First-principles data

When Vac_Si–H_i in zinc-blende SiC is calculated with hybrid DFT (HSE06) (remark: v_Si–H_i can rearrange into a lower defect), the transition level above valence band (0/-1) is 1.54 eV and the transition level below conduction band (0/-1) is 0.69 eV.

We ran r²SCAN+rVV10 with HSE06 band edges on the point defect Li_Zn in ordered Cd0.5Zn0.5Se (space group I-42d) and found that its transition level above valence band (0/-1) is 0.07 eV and its transition level below conduction band (0/-1) is 1.83 eV.